Crystal & Space group & Case & Method & Nearest-neighbor Er-O distance (charge state +1) [Å] & Distance of the Er atom from the lattice site, charge +1 [Å] & Nearest-neighbor Er-O distance (charge state 0) [Å] & Distance of the Er atom from the lattice site, charge 0 [Å] \\
\hline
rhombohedral TiZrPb$_2$O$_6$ & R3m & erbium at the lead position, 3a site, CN = 9 (O), d$_{avg}$ = 2.77 Å & DD-RSH-CAM & 2.22 & 0.46 & 2.26 & 0.52 \\